First-principles data

| compound | symmetry | system | method | remark | result |
|---|---|---|---|---|---|
| Ti2PtSi2 | P4/mbm | - | MGGAC | - | density of states N(E) averaged over approximately E_F ± 0.2 eV 0.581 states/eV per atom |
| Rb3Bi | - | (110)-oriented film, about 10 Å thick | LDA | - | density of states N(E) averaged over approximately E_F ± 0.2 eV 0.761 states/eV per atom |
| ZrAuCu(11-20) surface | P-6m2, hexagonal | 6.7 Å film | r2SCAN+SOC | - | density of states N(E) averaged over approximately E_F ± 0.2 eV 0.997 states/eV per atom |
| Zr2Co2Sn | - | (100)-oriented film, about 11 Å thick (on the ordered crystal's own axes), with Mn for the outermost Co | HISS | - | density of states N(E) averaged over approximately E_F ± 0.2 eV 0.339 states/eV per atom; spin polarisation of the electronic states near the Fermi level 47.70 %; largest atomic spin magnetic moment 4.400 μ_B |
| Sc4RhGa3 | - | (110)-oriented film, about 9 Å thick, with Al for the outermost Ga | HSE12s | - | density of states N(E) averaged over approximately E_F ± 0.2 eV 0.525 states/eV per atom |
| Sc3Cu3SiGe2(10-10) surface | P-62m, hexagonal | 16.7 Å film | HSE06 | - | density of states N(E) averaged over approximately E_F ± 0.2 eV 0.139 states/eV per atom |
| Ru2CoNiGe4(010) surface | Cm, monoclinic | 3.7 Å film | HSEsol | - | density of states N(E) averaged over approximately E_F ± 0.2 eV 0.561 states/eV per atom |
| Hf3P(010) surface | Cmcm, orthorhombic | 10.2 Å film | HSE06 | - | density of states N(E) averaged over approximately E_F ± 0.2 eV 0.715 states/eV per atom |
| ZrTiAg | - | (101) film, about 10 Å thick, with Zn for the outermost Ag | HSE06 | - | density of states N(E) averaged over approximately E_F ± 0.2 eV 0.549 states/eV per atom; spin polarisation of the electronic states near the Fermi level -4.16 %; largest atomic spin magnetic moment 1.105 μ_B |
| IrPdGe(100) surface | P4/nmm, tetragonal | 9.6 Å film | PBEsol | - | density of states N(E) averaged over approximately E_F ± 0.2 eV 0.624 states/eV per atom |
| Hf5MoN6 | P-62m | (10-10) surface, 13.8 Å film | PBEsol | - | density of states N(E) averaged over approximately E_F ± 0.2 eV 0.449 states/eV per atom |
| Sr3Ca4Zn(110) surface | P4/mmm, tetragonal | 13.7 Å film | LDA | - | density of states N(E) averaged over approximately E_F ± 0.2 eV 1.085 states/eV per atom |
| YbTl3 | - | (111)-oriented film, about 8 Å thick, with In for the outermost Tl | r2SCAN | doubtful | density of states N(E) averaged over approximately E_F ± 0.2 eV 0.615 states/eV per atom |
| Ti2FePt(110) surface | P4/mmm, tetragonal | 8.1 Å film | HSE06 | - | density of states N(E) averaged over approximately E_F ± 0.2 eV 0.593 states/eV per atom |
| ScPdAu4 | C2/m, monoclinic | - | PBEsol | - | density of states N(E) averaged over approximately E_F ± 0.2 eV 0.433 states/eV per atom; shear modulus (VRH average) 46.05 GPa; VRH-averaged elastic modulus E 126.3 GPa; isotropic Poisson ratio (VRH) 0.371; polycrystalline longitudinal sound velocity 3.812 km s⁻¹; polycrystalline transverse sound velocity 1.724 km s⁻¹ |
| Pd5Zn4Al(110) surface | P4/mmm, tetragonal | 8.8 Å film | r2SCAN+SOC | doubtful | density of states N(E) averaged over approximately E_F ± 0.2 eV 0.290 states/eV per atom |